- tetragonal Sr$_5$Ag$_4$Al (P4/mmm): SevenNet-l3i5 (machine-learned potential) minimum optical phonon frequency ω$_{min}$ at the Γ point (imaginary modes negative) 26.35 cm-1
- monoclinic CoPt$_2$Ni (Cm): EAM (force field) minimum optical phonon frequency ω$_{min}$ at the Γ point (imaginary modes negative) 79.42 cm-1
- GaAlAsSb (Pmm2): PET-MAD-S 1.6 (machine-learned potential) minimum optical phonon frequency ω$_{min}$ at the Γ point (imaginary modes negative) 74.60 cm-1
- zinc-blende InP (F$\bar{4}$3m), -2% biaxial strain in the (001) plane: GFN1-xTB (tight binding) minimum optical phonon frequency ω$_{min}$ at the Γ point (imaginary modes negative) 340.2 cm-1
- orthorhombic WReO$_6$ (Pmma): MACE-MPA-0 (machine-learned potential) minimum optical phonon frequency ω$_{min}$ at the Γ point (imaginary modes negative) 30.52 cm-1
- monoclinic B$_6$P$_5$As (Cm): PET-OMAD-S (machine-learned potential) minimum optical phonon frequency ω$_{min}$ at the Γ point (imaginary modes negative) 153.8 cm-1
- rhombohedral PbTiCl$_6$ (R3): PBE+D3(BJ) minimum optical phonon frequency ω$_{min}$ at the Γ point (imaginary modes negative) 33.84 cm-1, orientationally averaged electronic relative permittivity ε$_r$,∞ 4.486, n$_{avg}$ (long-wavelength limit, mean over directions) 2.118
- rhombohedral SrMgSe$_2$ (R$\bar{3}$m), -2.25% biaxial strain in the (0001) plane, other dimensions held: GGA-PBEsol minimum optical phonon frequency ω$_{min}$ at the Γ point (imaginary modes negative) 124.8 cm-1, orientationally averaged electronic relative permittivity ε$_r$,∞ 6.224
- tetragonal AlGa (P4/mmm), at 6 GPa: LDA minimum optical phonon frequency ω$_{min}$ at the Γ point (imaginary modes negative) 138.5 cm-1
- trigonal PdNi$_2$ (P$\bar{3}$m1): GGA-PBE minimum optical phonon frequency ω$_{min}$ at the Γ point (imaginary modes negative) 87.49 cm-1
- tetragonal Sc$_2$O$_2$Se (I$\bar{4}$m2): GGA-PBE minimum optical phonon frequency ω$_{min}$ at the Γ point (imaginary modes negative) 67.12 cm-1
- rhombohedral NaBiO$_3$ (R3c): MACE-MPA-0+D3(BJ) (machine-learned potential) minimum optical phonon frequency ω$_{min}$ at the Γ point (imaginary modes negative) 120.2 cm-1
- trigonal Al$_4$PAs$_3$ (P3m1): GFN1-xTB (tight binding) minimum optical phonon frequency ω$_{min}$ at the Γ point (imaginary modes negative) 40.37 cm-1
- trigonal TaNbCN (P3m1), -3.6% biaxial strain in the (10-10) plane: GGA-PBEsol minimum optical phonon frequency ω$_{min}$ at the Γ point (imaginary modes negative) 101.0 cm-1
- CuPt-ordered GaAlAs$_2$, -1.5% uniaxial strain along [0001]: MACE-MPA-0 (machine-learned potential) minimum optical phonon frequency ω$_{min}$ at the Γ point (imaginary modes negative) 70.33 cm-1
- NbSe$_2$, two-dimensional crystal, +0.75% biaxial strain in its plane: GFN1-xTB (tight binding) minimum optical phonon frequency ω$_{min}$ at the Γ point (imaginary modes negative) 109.9 cm-1